DFT results

- Hf3Ti2Co5As5 [R3m]: DFT (r2SCAN) mass per unit volume 9.37 g/cm3, formation energy ΔEcp relative to the most competing phases 9 meV/atom, cohesion energy 5.25 eV/atom
- Cd3SeO6 [R3]: DFT (r2SCAN) mass per unit volume 7.10 g/cm3, formation energy ΔEcp relative to the most competing phases 65 meV/atom, cohesion energy 3.31 eV/atom